DFT results

Task: estimate the RPBE//r²SCAN+rVV10 result for a neutral Si atom on Ga's site in clean GaAs(110), strained by −3.0% in its plane (1.27 nm² cell) (remark: r2SCAN+rVV10 missed its lab check).
Answer: energy change on moving the atom from the sixth layer to the top layer -0.26 eV, segregation energy from the sixth atomic layer to the second atomic layer, negative if favourable -0.02 eV, ΔE_seg from layer 6 to layer 3, negative when the atom prefers layer 3 -0.10 eV and E_seg(6→4), negative = favourable 0.18 eV

Q: What does rev-vdW-DF2//r²SCAN+rVV10 give for a neutral Sb atom on N's site in clean InN(10-10) (1.61 nm² cell) (remark: r2SCAN+rVV10 missed its lab check)?
A: The energy change on moving the atom from the sixth layer to the top layer is -3.52 eV, the segregation energy from the sixth atomic layer to the second atomic layer, negative if favourable is -1.30 eV and the E_seg(6→4), negative = favourable is -0.13 eV.

Q: What does r²SCAN+rVV10 give for a neutral Se atom on P's site in clean (110) face of GaP (1.25 nm² supercell) (remark: this method missed its lab check; may include the trapping of the dopant's carrier)?
A: The energy change on moving the atom from the sixth layer to the top layer is -1.08 eV, the segregation energy from the sixth atomic layer to the second atomic layer, negative if favourable is -0.36 eV, the ΔE_seg from layer 6 to layer 3, negative when the atom prefers layer 3 is -0.35 eV and the E_seg(6→4), negative = favourable is -0.24 eV.